Calculated properties

When the initial uptake of tetrakis(dimethylamido)hafnium after the inhibitor 3-hexyne (100 Pa; a full layer wherever it stays) on bare W(110) vs. AlN(0001), surface Al atoms ¾ NH2-capped and ¼ NH3-capped (precursor at 10 Pa) is calculated with transition-state theory on rev-vdW-DF2//r2SCAN+rVV10 (no better than guessing on published processes) (remark: this method missed its lab check on sticking probabilities; first steps on ideal surfaces, not a film's selectivity; this approach missed its lab check on selectivity; uptake on W(110) is rough), the decadic logarithm of the uptake rate ratio r(W(110))/r(AlN) at 150 °C is -12.3, the decadic logarithm of the uptake rate ratio r(W(110))/r(AlN) at 250 °C is -10.4 and the decadic logarithm of the uptake rate ratio r(W(110))/r(AlN) at 350 °C is -9.1. We ran r2SCAN on HSE06 geometries on the point defect Zr(i) in monoclinic ZrO2 (P21/c) (charge +3, spin 1/2, about C1 symmetry, nucleus: O with 4 Zr at 2.04 to 2.33 Å, 4.31 Å from the atom with the most spin) (remark: in a test radical the isotropic part was over 25% off the all-electron value) and found that its ¹⁷O Fermi contact term is -3.10 MHz and its ¹⁷O anisotropic HFCC A_aniso (A∥ = A_iso + 2A_aniso) is -3.43 MHz. We ran HSE06-D3//r2SCAN+rVV10 on BCl3* on rutile SnO2(110) fluorinated with 4.7 on-top and 4.7 bridging F per nm² (coverage 0.78 per nm², intact) (remark: not checked against measurements; depends on the slab's thickness; at best metastable, as a reacted form is lower in r2SCAN+rVV10) and found that its electronic adsorption energy ΔE_ads, exothermic negative is -0.44 eV. We ran optB88-vdW//rev-vdW-DF2 on the reaction NbCp(CO)4(g) + 4 SiH3Cl(g) → NbSi2(s) + 5/3 CH3CCH(g) + 2 SiCl2(g) + 4 CO(g) + 31/6 H2(g) (remark: this method missed its lab check, putting depositions too far uphill) and found that its electronic energy of reaction is 7.04 eV, its ΔG_rxn (200 °C, each gas at 1 bar) is 1.46 eV, its ΔG_rxn (300 °C, each gas at 1 bar) is 0.39 eV and its ΔG_rxn (400 °C, each gas at 1 bar) is -0.67 eV. We ran transition-state theory on optB88-vdW//r2SCAN+rVV10 on the reaction [C2H3O2]* + Hf(NMe2)4 → NMe2* + [C2H3O2]Hf(NMe2)3* (Hf(NMe2)4 = tetrakis(dimethylamido)hafnium) at a full inhibitor layer of acetic acid (bound by AcOH + OH* → C2H3O2* + H2O; 5.7 per nm²), less one molecule per cell, on wurtzite CoO(0001) with 5.7 bridging OH per nm² (a model of native cobalt oxide) (1.40 nm² cell, gas at 10 Pa) (remark: not checked against measurements; from a constrained structure, not a true saddle; other bonds change too; the top may be a constrained point on the way into the layer; this method nearly closes the oxide's gap; with estimated vibrations) and found that its log10 of the rate constant from the adsorbed state in s⁻¹ at 250 °C is -15.5. We ran r2SCAN on an added Co atom in organosilicate glass (SiCOH), methyl-to-silicon ratio 2:3 (charge -1, mean over cells' lowest sites) (remark: this method missed its lab check; the glass is a bond-switching model) and found that its nearest-neighbor distance of Co is 1.65 Å. We ran ωB97X-D3(BJ) on gaseous Ni(iPr-amd) (name: (N,N'-diisopropylacetamidinato)nickel) and found that its ZPE correction is 6.670 eV. When HfCl4 adsorbed on a full inhibitor layer of 1-octanethiol (bound by OctSH → C8H17S* + ½ H2; 6.1 per nm²) on pristine Cu(111) (1.48 nm² cell) is calculated with optB88-vdW//r2SCAN+rVV10 (remark: not checked against measurements), the molecular adsorption energy (negative if bound) is -0.45 eV. When normal Al-O bond near the interface of a-Al2O3 on a-In3GaZn2O8 (0.0 Å into the amorphous Al2O3 from interface 1, total charge 0, reaction: among the atoms of Al-O + HF, a step that breaks Zn-O, Zn-O, O-H, O-Al and Al-O and forms Ga-O, Zn-O, Zn-O, Zn-O, O-H and Al-O) is calculated with RPBE (remark: one path at one site in one model; may include a change elsewhere in the stack; not checked against measurements), the energy change of the reaction (products minus reactants) is -0.14 eV. When the reaction Hf* + 4 F* + Hhfac(g) → Hf vacancy + HfF3(hfac)(g) + HF(g) at a top Hf atom (originally bonded to 6 F) on HfF4 in the amorphous phase (1.39 nm² cell) is calculated with RPBE//r2SCAN+rVV10 (remark: r2SCAN+rVV10 missed its lab check on which materials etch; one site of one small amorphous model), the overall ΔE per removed atom is 0.92 eV. We ran LAK ΔSCF on r2SCAN geometries on a Zn atom (neighbours O at 1.81, 1.89 and 2.21 Å; H at 1.75 Å; nearest metal Ga at 2.73 Å; 1.75 Å from the defect) at an O vacancy holding two H (charge +2; as one H on metal and a hydroxyl; the missing O was bonded to 1 In and 3 Zn; nearest metals Zn at 2.0 Å, Zn at 2.0 Å, In at 2.1 Å, Zn at 2.4 Å and Zn at 3.6 Å) in amorphous In-Ga-Zn-O (In:Ga:Zn = 1:1:2) (remark: not checked against measurements; a learned potential made the glass; without the cell's charged background, about 0.2 eV higher per unit of positive charge) and found that its ΔBE(Zn 2p) relative to the Zn mean in the defect-free film is 0.41 eV. We ran r2SCAN+rVV10 on (Y, F)-codoped TiO2 in the α-PbO2 structure (1 Y_Ti + 1 F_O in 16 f.u.) (lowest arrangement found, stress-free) (remark: this method missed its lab check; the rutile cell can't hold a distortion that may lower it; these methods wrongly put other TiO2 phases below rutile; the α-PbO2-type cell's phonons weren't tested) and found that its ΔE_tot w.r.t. the rutile-type phase is -38.4 meV per formula unit. We ran transition-state theory on rev-vdW-DF2//r2SCAN+rVV10 on the reaction O-[C4H12NSi]* + MoO2Cl2 → O-MoOCl2(O[C4H12NSi])* at a full inhibitor layer of bis(dimethylamino)dimethylsilane (bound by SiMe2(NMe2)2 + H* → SiC4H12N* + C2H7N; 2.1 per nm²) on a-SiO2 with an OH site density of 4.1 sites/nm² (1.45 nm² cell, gas at 10 Pa) (remark: not checked against measurements; one patch of a glass that a learned potential made; the slab has a lower form; with estimated vibrations) and found that its log10 of the rate constant from the adsorbed state in s⁻¹ at 400 °C is -2.2. When the V(Hf)-V(O) associate in ZrHfO4 (Pc) (polar orthorhombic phase, Hf and Zr in alternate (001) planes, charge -3, spin 1/2, on the O site with 2 Hf and 1 Zr at a mean 2.11 Å, about C1 symmetry, nucleus: Hf with 7 O at 2.04 to 2.24 Å, 3.4 Å from the atom with the most spin) is calculated with r2SCAN on HSE06 geometries (remark: hardly checked against measurements for such a metal; the isotropic part lacks core polarization), the isotropic component of the ¹⁷⁷Hf hyperfine tensor is 9.17 MHz and the ¹⁷⁷Hf anisotropic hyperfine parameter b (A∥ = a + 2b) is -0.20 MHz. When the vapor-phase conversion of TiF4 and SiH2Cl2 into TiClF3 and SiH2ClF by exchange of ligands is calculated with PW6B95-D3(BJ)//ωB97X-D3(BJ) (remark: not checked against measurements), the ΔrH(298 K) is -18.3 kJ mol⁻¹. When a Zn atom (neighbours O at 2.01, 2.02, 2.09 and 2.10 Å; H at 1.94 Å; nearest metal Ga at 2.89 Å; 1.94 Å from the defect) at interstitial H (charge 0; as H on metal; nearest metals Zn at 1.9 Å, In at 2.2 Å, Ga at 2.2 Å, Ga at 3.1 Å and Ga at 3.3 Å) in amorphous In-Ga-Zn-O (In:Ga:Zn = 1:3:2) is calculated with r2SCAN (remark: a learned potential made the glass; the structure isn't a minimum in HSE06; this form is never the stable one in HSE06), the s-projected atomic spin population (PAW sphere) is -0.004 electrons, the on-site p spin magnetisation within the PAW radius is 0.001 electrons and the l = 2 spin population in the atom's PAW augmentation sphere is 0.025 electrons.